Calculated properties

[PBE0-D3(BJ)] gaseous Ga(NH2): r(Ga-N) between the central atom and the ligand = 1.865 Å, IAO net atomic charge on the central gallium atom = 0.38 e, Bader charge of the central Ga atom = 0.61 e
[B2GP-PLYP-D3(BJ)//ωB97X-D3(BJ)] the gas-phase dissociation W(NtBu)(NMe2)2 → W(NtBu)(NMe2) + NMe2 (remark: not checked against measurements; a ground state's spin is unsure): bond strength (BDE, 0 K) = 4.39 eV
[G0W0@r²SCAN + r²SCAN relaxation energies] zinc-blende ZnSe (F-43m), Ge on Se's site (remark: may be too deep; the host's gap may be too narrow; not converged with the cell's size; not checked against measurements): charge-state transition level (2+/+) referenced to the VBM = 0.61 eV
[harmonic transition-state theory on r²SCAN+rVV10//rev-vdW-DF2] elementary step Rh(C2H5)F3* → RhF3* + C2H5* on RhAl(110) with mixed Al/Rh termination (remark: the same calculation in rev-vdW-DF2 missed its lab check on barriers): decadic logarithm of the forward rate coefficient in s⁻¹ at 200 °C = -0.1, decadic logarithm of the forward rate coefficient in s⁻¹ at 300 °C = 2.5, decadic logarithm of the forward rate coefficient in s⁻¹ at 400 °C = 4.1, log10 of the reverse rate constant in s⁻¹ at 300 °C, per site at unit coverages = 13.1
[r²SCAN ΔSCF on r²SCAN+rVV10 geometries] bare, unpassivated (10-10) GaN, surface Ga atom (bonded to 3 N, and to O of the adsorbate; level with the adsorbate-free surface's top heavy atom) beside reacted acetic acid (split into C2H3O2 (on Ga) and H (on N)), adsorption density 1.01 nm⁻² (remark: its lab check passed, but had no case like this; its calibration, in a metal, may not carry over; other products may be lower): BE(Ga 2p3/2) relative to E_vac of the surface prior to adsorption (single-line experimental calibration) = 1121.86 eV
[r²SCAN+rVV10//rev-vdW-DF2] CH3C(O)CC(CH3)O on CsCl-structured RuSi(110), mixed Ru/Si termination (remark: the same calculation in rev-vdW-DF2 missed its lab check): formation energy taking CH4(g), H2O(g) and H2(g) as reference states = 5.43 eV
[DFT (r2SCAN)] amorphous In-Ga-Zn oxide (In:Ga:Zn = 10:1:1), O atom (bonded to 3 In; 3.07 Å from the defect) at an O vacancy holding one H (charge -1; as H on metal; the missing O was bonded to 4 In; nearest metals In at 2.2 Å, In at 2.4 Å, In at 2.5 Å, In at 2.6 Å and In at 2.6 Å) (remark: such values missed their lab check; a learned potential made the glass; it may ionize in a larger cell; metals trap two of the electrons, and in HSE06 such forms are almost never as stable as charge +1): nuclear quadrupole coupling constant C_Q of ¹⁷O = 4.80 MHz, EFG asymmetry parameter η = 0.34
[HSE06//r²SCAN+rVV10] rearranged form of amorphous InGaZnO4 with OH, after replacing 1.7 OH per nm² by F, reaction OH(surface) + HF(g) → F(surface) + H2O(g), 1.16 nm² cell (remark: not checked against measurements; one patch of a glass that a learned potential made): ΔEr averaged over coverage from 0 to this value = -0.42 eV, average reaction energy from 0.9 per nm² to this coverage = -0.39 eV
[rev-vdW-DF2] SiCl2N(CH3)2_ad → SiClN(CH3)2_ad + Cl_ad on δ-Ni2Si (100) (Ni-terminated, axes b < a < c) (remark: not checked against measurements): reaction energy relative to isolated adsorbed species, without coadsorbate interactions = -0.21 eV
[hybrid DFT (HSE06)] a-InGaZnO (In:Ga:Zn = 1:3:2), O vacancy (charge +1; the missing O was bonded to 2 In, 1 Ga and 1 Zn; nearest metals In at 1.7 Å, Ga at 1.8 Å, Zn at 2.6 Å, In at 2.6 Å and Ga at 3.7 Å) (remark: not checked against measurements; a learned potential made the glass): relative energy E_rel (zero at the mean of the two neighboring charge states, positive for a never-stable form) = 0.98 eV
[transition-state theory on r²SCAN+rVV10] clean Ru(0001), reaction Ru(PhEt)(Et-chd) → Ru(PhEt)* + Et-chd* (Ru(PhEt)(Et-chd) = (1-ethyl-1,4-cyclohexadiene)(ethylbenzene)ruthenium), A = 1.01 nm², P = 10 Pa (remark: this method missed its lab check on sticking probabilities; a higher saddle may lie on the way; crowded by its periodic images; the adsorbed molecule has a nearly broken bond): Arrhenius activation energy referenced to the adsorbed state at 250 °C = 1.38 eV, log10(ν / s⁻¹) of the reaction out of the adsorbed state at 250 °C = 14.5, log10(k/s⁻¹) from the adsorbed state at 250 °C = 1.2
[harmonic transition-state theory on rev-vdW-DF2] CH2CH* → CH2* + CH* on Si-terminated TaSi2(10-12) (remark: this method missed its lab check on barriers; the surface itself rearranges): log10 of the reverse rate constant in s⁻¹ at 300 °C, per site at unit coverages = 3.9
[PBE0-D3(BJ)//ωB97X-D3(BJ)] gaseous Ti(SH)2⁻, doublet, anion of: bis(sulfanyl)titanium (remark: a ground state's spin is unsure): electronic energy difference E(quartet) − E(doublet) = -0.05 eV
[LDA on r²SCAN+rVV10 geometries] short-circuited W(110)/Pca2_1-Hf0.5Zr0.5O2(001)/W(110) heterostructure, 8 cation planes thick, ordered alloy, bcc W strained to fit the film, abrupt single-domain model, polarization counted from cubic fluorite, with 1 O added for each outermost cation at its top interface, polarized away from the top interface (remark: not checked against measurements; includes any change in the interface's reconstruction): ΔE vs. stoichiometric interface (ref. O2, 0 K, no correction) = -4.27 eV per O added
[r²SCAN+rVV10] slab model of the orthorhombic Pca21 Hf0.5Zr0.5O2 (001) surface (free-standing, 6 cation layers), polar axis c, Hf and Zr in alternate planes, 1×2 cell, with 2 × (OH⁻ added on the positive face and H⁺ added on the negative face), doped with 1 Ge for Hf per 53 Å² cell, dopants in the outermost cation layer at the polarization's positive face (remark: not checked against measurements): ΔE_sol(Ge) (rutile GeO2 in, monoclinic HfO2 out) = -0.409 eV per Ge
[DFT (r2SCAN)] amorphous In2O3, O atom (neighbours In at 2.12 Å (which has 4 O), In at 2.14 Å (5 O), In at 2.17 Å (6 O)), defect-free, quenched sample 3 (remark: not checked against measurements; a learned potential made the glass): initial-state O 1s core-level binding energy shift relative to the O average in the defect-free film = -0.21 eV